Task: estimate the r²SCAN result for monoclinic In₅GaAs₂Sb₄ (C2) (remark: without LO-TO splitting).
Answer: highest zone-center phonon 215 cm⁻¹

Task: estimate the r²SCAN result for rhombohedral BeHg₄SSe₄ (R3m) (remark: without LO-TO splitting).
Answer: highest zone-center phonon 527 cm⁻¹

Q: What does CAM-B3LYP give for orthorhombic MgCd₂Te₃ (Cmc2₁) (remark: without LO-TO splitting)?
A: The highest zone-center phonon is 249 cm⁻¹.

Q: What does HSE06 give for In4SnS3 (I4/mmm) (remark: without LO-TO splitting)?
A: The highest zone-center phonon is 211 cm⁻¹.

Q: What does PET-OMat-S (machine-learned potential) give for trigonal Mg₂Pd₃Ga (P3̄m1) (remark: without LO-TO splitting)?
A: The highest zone-center phonon is 281 cm⁻¹.

Task: estimate the PBEsol result for VRh3 (Pm-3m) (+2.4% uniaxial strain along [001], other dimensions held) (remark: without LO-TO splitting).
Answer: highest zone-center phonon 224 cm⁻¹

Task: estimate the PBEsol result for tetragonal Si₇Ge (I4̄2m) (remark: without LO-TO splitting).
Answer: highest zone-center phonon 500 cm⁻¹

Q: What does PET-OMAD-S (machine-learned potential) give for tetragonal ZrNiSi₂ (P4/nmm) (remark: without LO-TO splitting)?
A: The highest zone-center phonon is 386 cm⁻¹.

Q: What does PBEsol give for orthorhombic Ge₃Si₃C₂ (Pmm2) (at 1.5 GPa) (remark: without LO-TO splitting)?
A: The highest zone-center phonon is 622 cm⁻¹.

Task: estimate the HSE12s result for orthorhombic Sr₂Ga₂Al (Immm) (remark: without LO-TO splitting).
Answer: highest zone-center phonon 343 cm⁻¹

Q: What does r²SCAN give for palmierite-type barium orthovanadate (at 4 GPa) (remark: without LO-TO splitting)?
A: The highest zone-center phonon is 888 cm⁻¹.

Q: What does PBEsol give for orthorhombic VRh₂Ag (Ama2) (remark: without LO-TO splitting)?
A: The highest zone-center phonon is 257 cm⁻¹.

Task: estimate the PET-OMAD-S (machine-learned potential) result for orthorhombic TaTi₃Au₂ (Amm2) (remark: without LO-TO splitting).
Answer: highest zone-center phonon 283 cm⁻¹

Task: estimate the HSE06 result for trigonal Li₂AlF₆ (P3̄m1) (remark: without LO-TO splitting).
Answer: highest zone-center phonon 626 cm⁻¹

Q: What does PET-OMat-S (machine-learned potential) give for trigonal NbSi₄C₅ (P3m1) (remark: without LO-TO splitting)?
A: The highest zone-center phonon is 848 cm⁻¹.

Q: What does PBEsol give for tetragonal ZrNi₆Al (P4/mmm) (-3% (110) biaxial strain) (remark: without LO-TO splitting)?
A: The highest zone-center phonon is 363 cm⁻¹.

Task: estimate the HSE06 result for cubic Li₄Cl₃Br (Pm3̄m) (+2.4% (001) biaxial strain) (remark: without LO-TO splitting).
Answer: highest zone-center phonon 319 cm⁻¹

Q: What does rVV10 give for hexagonal WHfS₄ (P6̄m2) (fixed WMoS₄ cell) (remark: without LO-TO splitting)?
A: The highest zone-center phonon is 412 cm⁻¹.

Task: estimate the r²SCAN result for tetragonal ScAl₂N₃ (I4̄m2) (-2.25% uniaxial strain parallel to [100]) (remark: without LO-TO splitting).
Answer: highest zone-center phonon 782 cm⁻¹

Q: What does r²SCAN give for rhombohedral LiScPb₂O₆ (R3) (+1.6% strain along [112̄0], no Poisson relaxation) (remark: without LO-TO splitting)?
A: The highest zone-center phonon is 578 cm⁻¹.

Q: What does PET-MAD-S 1.6 (machine-learned potential) give for orthorhombic Rh₂Ni₂Mg₃In (Fmmm) (+3% biaxial strain in (100), no Poisson relaxation) (remark: without LO-TO splitting)?
A: The highest zone-center phonon is 292 cm⁻¹.

Task: estimate the PET-OMat-S (machine-learned potential) result for SrPd2P4 (I4/mmm) (remark: without LO-TO splitting).
Answer: highest zone-center phonon 469 cm⁻¹

Task: estimate the r²SCAN result for monoclinic Ag₂Na₃H₅ (C2/m) (remark: without LO-TO splitting).
Answer: highest zone-center phonon 1405 cm⁻¹

Task: estimate the BEEF-vdW result for tetragonal SrCaSb (I4/mmm) (at 8 GPa) (remark: without LO-TO splitting).
Answer: highest zone-center phonon 240 cm⁻¹